According to HSE06 on r2SCAN geometries, an interstitial Tl atom in OSG (SiCOH) with two methyl groups per three Si atoms (q = 0, average of the lowest-energy sites of the cells) (remark: not checked against measurements; the glass is a bond-switching model) has a dissolution energy with respect to a free Tl atom of -0.01 eV. At the r²SCAN level, an added ruthenium atom in amorphous SiO2 with OH/Si = 1/6 (charge state +1, EF at midgap, averaged over the lowest-energy site of each cell) (remark: not checked against measurements; the glass is a bond-switching model) shows a solution energy referenced to bulk Ru of 4.05 eV and a dissolution energy with respect to a free Ru atom of -2.22 eV.